{"formula": "Mo3Te8W", "sg": "R3m", "xc": "r2SCAN+rVV10", "bulk modulus [GPa]": 39}
{"formula": "Sr3Pb2Be4Ti4O17", "sg": "C2", "xc": "r2SCAN", "bulk modulus [GPa]": 138}
{"formula": "AsCu3Mo3S3", "sg": "R-3", "xc": "r2SCAN", "bulk modulus [GPa]": 120}
{"formula": "CMoN2Ta2", "sg": "P3m1", "xc": "r2SCAN", "bulk modulus [GPa]": 357}
{"formula": "B6Sc2Zn", "sg": "P6/mmm", "xc": "r2SCAN", "bulk modulus [GPa]": 188}
{"formula": "GaO3Sc", "sg": "P6_3cm", "xc": "r2SCAN", "bulk modulus [GPa]": 198}
{"formula": "YBe2(BO3)2(OH)·H2O", "sg": "P1", "xc": "r2SCAN+rVV10", "bulk modulus [GPa]": 78}
{"formula": "V3O4", "sg": "Fd-3m", "xc": "r2SCAN", "bulk modulus [GPa]": 201}